r2SCAN predicts that diffusion of the Ru self-interstitial along the coincidence interface of RuAl(110) with Ti-terminated TiN(111) (13:21 supercell match, relative rotation 11.3°, with the strain (1.7% and -1.2%) applied to TiN) (remark: this method missed its lab check; an idealized interface) has a point-defect segregation energy from bulk RuAl (negative if exothermic) of -1.55 eV.

r²SCAN+rVV10 gives Mo on Si's site near the interface of amorphous SiO2 on monolayer MoS2 (3.1 Å into the amorphous SiO2 from interface 2, at a site bonded to 4 O, Fermi level at the VBM of monolayer MoS2, against bcc Mo and Si) (remark: one site in one model; includes a wider rearrangement of the stack; not checked against measurements) a ΔHf (q = 0) of 4.04 eV.

HSE06 ΔSCF on r²SCAN+rVV10 geometries gives a surface N atom (bonded to 2 H and Si, and to Hf of the adsorbate; donating an H bond to O; 0.5 Å below the adsorbate-free surface's top heavy atom; one of 2 alike) beside intact adsorbed HfF4 on amorphous Si2N2O slab with 1.7 NH2/nm², 3.4 OH/nm² and 3.4 NH/nm² on its surface (surface coverage 0.85 nm⁻²) (remark: its lab check passed, but had no case like this; one small patch, and a learned potential made the glass; the surface is metastable, as it has a lower form) a N 1s core-level binding energy (CLBE, from the surface's pre-adsorption vacuum level, aligned to one measured peak) of 404.25 eV and a binding energy offset of the nitrogen 1s photoemission peak from the substrate's own peak of 1.98 eV.

HSE06 on r²SCAN geometries predicts that an O atom (bonded to 1 In and 3 Zn; 3.87 Å from the defect) at an O vacancy holding one H (charge -1; as H on metal; the missing O was bonded to 1 In and 3 Zn; nearest metals Zn at 2.2 Å, Zn at 2.2 Å, Zn at 2.2 Å, In at 2.3 Å and Zn at 2.7 Å) in amorphous InZnO_x (In/Zn = 1/1) (remark: such values missed their lab check; a learned potential made the glass; it may ionize in a larger cell; metals trap two of the electrons, and in HSE06 such forms are almost never as stable as charge +1) has a C_Q(¹⁷O) of 1.90 MHz.

rev-vdW-DF2 predicts that the loss of one O atom from adsorbed HCHO to the Mo(110) surface, leaving CH2* and O*, at a fluorine precoverage of 10.7 atoms per nm² (supercell area of 1.12 nm²) (remark: this method missed its lab check on clean surfaces' barriers; the layer has a lower arrangement that the search missed; the layer rearranges into a higher form than its reference, and a lower one may exist; any barrier to entering the layer is left out) has an apparent activation barrier, referenced to the gas-phase reactant of -1.60 eV.

r2SCAN predicts that a substitutional Ti impurity at the Hf site adjacent to a H interstitial in hafnon (HfO4Si) (charge 0, C1 symmetry, local vibrational mode: the 2nd highest of 3, in a phonon gap) has a mode kinetic energy fraction on O at 0.98 Å from the defect's H of 0.51, a mode KE fraction on one nearby Si of 0.23 and a fraction of the mode's kinetic energy localized on the defect's H atom of 0.16.

rev-vdW-DF2 predicts that OH/Rh(111) with 1.9 EtCp nm⁻² preadsorbed (supercell area of 1.57 nm²) has a net charge of the adsorbed species by Bader analysis of -0.49 e, a change in work function due to adsorption of 0.02 eV and a highest unscaled harmonic adsorbate frequency ω_max of 3519 1/cm.

LAK on r²SCAN geometries gives a Zn atom (bonded to 4 O; 2.38 Å from the defect) at interstitial H (charge -1; as a hydroxyl; nearest metals Zn at 2.2 Å, Zn at 2.3 Å, Zn at 2.4 Å, Zn at 2.5 Å and Zn at 2.8 Å) in amorphous GaZnO_x (Ga/Zn = 1/1) (remark: such values missed their lab check; a learned potential made the glass; metals trap two of the electrons; includes a lasting rearrangement of the glass) a ⁶⁷Zn NQCC (C_Q) of -10.5 MHz.

one-shot HSE06 on r²SCAN+rVV10 orbitals and geometries gives a freestanding HfO2 membrane with (112) faces and 8 cation layers, derived from the tetragonal P42/nmc polymorph (Miller indices referred to a 3.6 × 3.6 × 5.2 Å cell, 1 H2O adsorbed per 36 Å² surface cell on each side) (remark: the same calculation in r2SCAN+rVV10 missed its lab check; the bare film is only metastable; it may have no barrier to the lower form; only metastable) a [E(slab + n H2O) − E(bare slab) − n E(H2O)]/n of -2.611 eV.

RPBE//r²SCAN+rVV10 gives the reaction H(g) → H(surface) on initially bare NbN(100), after adsorbing 5.2 H per nm² (0.78 nm² cell) (remark: not checked against measurements; a rebuilt layer, which a real surface needn't reach) a mean energy of reaction for building up this coverage from zero of -2.21 eV.

PBEsol ΔSCF on r²SCAN+rVV10 geometries predicts that a surface In atom (bonded to 5 O, and to F of the adsorbate; 0.8 Å below the adsorbate-free surface's top heavy atom; one of 2 alike) beside reacted F2 (split into 2 × F (on In)) on (111)-oriented bixbyite In2O3 with a bare surface (surface coverage 0.56 nm⁻²) (remark: its lab check passed, but had no case like this; its calibration, in a metal, may not carry over; other products may be lower) has an In 3d5/2 core-level binding energy (CLBE, from the surface's pre-adsorption vacuum level, aligned to one measured peak) of 449.27 eV.

r²SCAN+rVV10 with HSE06 band edges predicts that a substitutional Ag impurity at the In site in zincblende InSb (No. 216) (remark: an unsure finite-size correction; spin-orbit coupling matters here, and is left out; less sure for a partly filled d or f shell; may be too deep; a charge may not be stable; only probably shallow; this method missed its lab check) has a (0/1-) CTL above the VBM of 0.12 eV and a (0/1-) CTL below the CBM of 0.24 eV. In the lab, InSb (F-43m) shows a defect level above the valence band of 27 meV (for Ag, acceptor, first level (singly ionized)). In the lab, InSb (zincblende, F-43m) shows a defect level above the valence band of 56 meV (for Ag, acceptor).